DFT results

| Compound | Case | Theory | Remark | Result |
|---|---|---|---|---|
| dangling bond of O3≡Si• type near the Si(001)/SiO2 interface | 3.1 Å into the amorphous SiO2 from interface 1, total charge 0, reaction: Si-Cl + H2O → Si-OH + HCl | HISS | one path at one site in one model; the top is that of the reactants' approach, before the bond breaks; the reactants have a lower arrangement; not checked against measurements | forward activation energy 0.33 eV |
| vacant O site near the amorphous SiO2/monolayer MoS2 interface | 3.2 Å into the amorphous SiO2 from interface 1, total charge 0, reaction: Si-Si + H2O → Si-OH + H-Si | RPBE | one path at one site in one model; an end point may not be fully relaxed; may include a change elsewhere in the stack; the reactants have a lower arrangement; not checked against measurements | forward activation energy 1.18 eV; energy change of the reaction (products minus reactants) -1.15 eV |
| near-interface Si dangling bond with three O back-bonds at SiO2/Si-strained Si0.5Ge0.5(001) | 3.6 Å into the amorphous SiO2 from interface 2, total charge 0, reaction: Si-H + HF → Si-F + H2 | HISS | one path at one site in one model; the reactants have a lower arrangement; not checked against measurements | forward activation energy 1.29 eV; energy change of the reaction (products minus reactants) -1.55 eV |
| regular Si-Si bond near the SiO2/Si0.75Ge0.25(001) interface with Si0.75Ge0.25 strained to Si | 1.5 Å into the Si0.75Ge0.25 from interface 1, total charge 0, reaction: Si-Si + HF → Si-F + H-Si | HISS | one path at one site in one model; more than one step, with one saddle converged; not checked against measurements | forward activation energy 0.21 eV; reverse energy barrier 2.00 eV |
| oxygen vacancy near the HfSiO4/Si(001) interface | 7.1 Å into the amorphous HfSiO4 from interface 1, the upper (001) face of Si against HfSiO4, total charge 0, reaction: the O vacancy + H2 → 2 H on its cations | RPBE | one path at one site in one model; not checked against measurements | forward activation energy 0.79 eV; reverse energy barrier 0.90 eV; energy change of the reaction (products minus reactants) -0.12 eV |